Compound	Case	Theory	Remark	Result
N on Si's site near the interface of pseudomorphic Si0.75Ge0.25 on Si(001)	d_int = 0.3 Å in Si0.75Ge0.25 (interface #1), 1NN shell: 1 Ge, 3 Si	HSE	one site in one model; this method missed its lab check	vertical level above valence band of Si0.75Ge0.25 (charge 0 to -1) 0.79 eV; relaxation energy after the vertical transition (charge 0 to -1) 0.22 eV; vertical level above valence band of Si0.75Ge0.25 (charge -1 to 0) 0.26 eV; relaxation energy after the vertical transition (charge -1 to 0) 0.32 eV; mass-weighted displacement ΔQ between the charge states (0/-1) 3.1 amu^½ Å
V_O near the SiO2/Si0.75Ge0.25(110) interface, Si0.75Ge0.25 strained to Si	distance to interface 2 = 2.6 Å, in a-SiO2, Si coordination number 2	HSE	one site in one model; a metastable level; the carrier is trapped on other atoms nearby; its rebonding leaves an atom further out short of a bond; this method missed its lab check	vertical level above valence band of Si0.75Ge0.25 (charge +1 to +2) -0.16 eV; relaxation energy after the vertical transition (charge +1 to +2) 0.16 eV; mass-weighted displacement ΔQ between the charge states (+2/+1) 2.4 amu^½ Å